First-principles data

At the DD-PBE0 on HSE06 geometries level, Cl incorporated on the C sublattice next to vanadium incorporated on the Si sublattice in 4H-carborundum (4H polytype, charge +3, spin 1/2, on the quasi-cubic site of C and the quasi-cubic site of Si, about Cs symmetry, nucleus: Si with 4 C at 1.85 to 1.94 Å and 1 V at 2.62 Å, 2.62 Å from the atom with the most spin, mean of 2 alike) (remark: the isotropic part lacks core polarization) shows a ²⁹Si Fermi contact term of -27.0 MHz and a b(²⁹Si) (A∥ = a + 2b) of -1.04 MHz.